Computed values

[r²SCAN] (01-12) La3RhSe2 surface (No. 164): specific surface energy = 0.6 J/m²
[r²SCAN] (11-20) PtAs2O6 surface (No. 162): specific surface energy = 0.8 J/m²
[r²SCAN] (100) MnCo3 surface (No. 123): specific surface energy = 2.5 J/m²
[r2SCAN+rVV10] (110) In2GeS surface (No. 122): specific surface energy = 0.6 J/m²
[PBEsol] (310) UOs3B surface (No. 221): specific surface energy = 2.4 J/m²
[r²SCAN] (110) ordered Zr0.5Ti0.5O2 surface (No. 29): specific surface energy = 1.3 J/m²
[r²SCAN] vanadium phosphide (VP) (No. 109), (103)-oriented surface: specific surface energy = 2.1 J/m²
[r2SCAN+D4] (301) LiCdBi surface (No. 62): specific surface energy = 0.4 J/m²
[r²SCAN] (11-21) Nb3Mn3ZnSi2 surface (No. 189): specific surface energy = 2.1 J/m²
[PBEsol] (131) Cr4Tc2NiAl2B6 surface (No. 65), no spin: specific surface energy = 2.6 J/m²
[r2SCAN+U+rVV10] (11-20) Fr4MnCl6 surface (No. 167), no spin: specific surface energy = 0.2 J/m²
[r2SCAN+D4] (114) chalcopyrite ZnGeSb2 surface: specific surface energy = 0.7 J/m²